DFT results

monoclinic ZrO2 (P21/c), polar-phase (011) in-plane lattice, ε∥ = +3%, this phase in its lowest-energy epitaxial orientation by r2SCAN+rVV10 → mean Z* of Zr 5.32 e, mean Z* of O -2.66 e